DFT results

Cl on the Ni sublattice at the Σ7 (321)[$\bar{1}$11] symmetric tilt GB of CsCl-ordered NiAl, most stable site, one solute atom per 0.92 nm²
functional: r2SCAN
shortest Cl-Al distance from the solute: 2.24 Å
shortest Cl-Ni distance from the solute: 2.31 Å
Bader charge of the Cl solute: -1.08 e
Voronoi volume of the Cl solute: 15.4 Å³

Cl substituting for Sc at the coincidence interface of Al3Sc(111) with N-terminated WC-type TaN(0001), most stable site, one solute atom per 0.87 nm², matched at 1:4 surface cells, rotated by 0°, TaN strained by -1.6% and -1.6%
functional: r2SCAN
remark: an idealized interface, with no sites tried inside the TaN
shortest Cl-Al distance from the solute: 2.34 Å
shortest Cl-N distance from the solute: 3.06 Å
Bader charge of the Cl solute: -1.16 e
Voronoi volume of the Cl solute: 17.0 Å³

Cl substituting for Al at the coincidence interface of Al-terminated θ-CuAl2(001) with two sheets of graphene, most stable site, one solute atom per 1.08 nm², matched at 3:20 surface cells, rotated by 15°, graphene strained by 3.5% and -0.4%
functional: r2SCAN+rVV10
remark: an idealized interface, with no sites tried inside the graphene
shortest Cl-Al distance from the solute: 2.16 Å
Voronoi volume of the Cl solute: 23.7 Å³

IrAl (CsCl prototype), Σ5 (310)[001] symmetric tilt GB, Cl on Al site, most stable site, one solute atom per 0.85 nm²
functional: r2SCAN
shortest Cl-Al distance from the solute: 2.24 Å
shortest Cl-Ir distance from the solute: 2.34 Å
Bader charge of the Cl solute: -0.83 e
Voronoi volume of the Cl solute: 16.6 Å³